Formula  Method  Remark  O2 dissociation barrier height [eV]  Dissociative ΔE_ads of O2 [eV]  Work function before O2 adsorption [eV]
O2 on Pt(111), with oxygen at 1/4 ML  the mean of r2SCAN and BEEF-vdW  a saddle wasn't confirmed  0.55  -0.81  5.94